Simulation summary

| Crystal | Case | Theory | Remark | Areal density of Zn(film)–Ag(electrode) contacts [per nm²] | d_min(Zn_film–Ag_electrode) [Å] | Mean contact distance between the film's zinc and the electrode's silver atoms [Å] |
|---|---|---|---|---|---|---|
| a shorted capacitor of wurtzite ZnO (0001) between Ag(111) electrodes | 8 cation planes thick, fcc Ag strained to fit the film, abrupt single-domain model, at the interface that the polarization points toward | r2SCAN+rVV10 | not checked against measurements | 25.9 | 2.64 | 2.77 |